Calculated properties

Task: estimate the GGA-PBEsol result for Ti3Si (P4_2/n, tetragonal).
Answer: mass per unit volume 4.50 g/cc, formation energy ΔEcp relative to the most competing phases 27 meV atom⁻¹ and total DOS at the Fermi energy 1.10 per eV per atom

Task: estimate the GGA-PBEsol result for PtSn4 (Ccce).
Answer: ΔHf -0.31 eV atom⁻¹

Q: What does Boltzmann equation in r2SCAN+rVV10 give for MgHg3S4 (P-43m)?
A: The average frequency-normalised phonon linewidth at 300 K (Boltzmann transport, r2SCAN) is 8.30 %.

Q: What does the Bethe-Salpeter equation for an X-ray absorption spectrum (on r2SCAN's bands) give for wurtzite-stannite Cu2CdGeS4 (Pmn2_1, orthorhombic) (remark: at one of S's 3 sites)?
A: The BSE absorption cross-section at the first S K-edge peak is 0.21 Mb.